compound	symmetry	system	theory	result
DyIr3Si2	Imma	partner: Cu(001)	r²SCAN+rVV10	Wad on Cu(001) (r²SCAN+rVV10) 2.95 J m⁻²
tetragonal ErTaIr6	P4/mmm	partner: Cu(001)	r²SCAN+rVV10	Wad on Cu(001) (r²SCAN+rVV10) 4.13 J m⁻²; wetting ratio Wad/2γ with Cu(001) (r²SCAN+rVV10) 1.01
orthorhombic HfNF	C222_1	partner: Cu(001)	r²SCAN+rVV10	Wad on Cu(001) (r²SCAN+rVV10) 0.30 J m⁻²
orthorhombic V2B3	Cmcm	partner: Cu(001), face: (0 1 0)	r²SCAN+rVV10	Wad on Cu(001) (r²SCAN+rVV10) 3.40 J m⁻²; wetting ratio Wad/2γ with Cu(001) (r²SCAN+rVV10) 0.83; interface energy with Cu(001) (r2SCAN+rVV10) 2.71 J m⁻²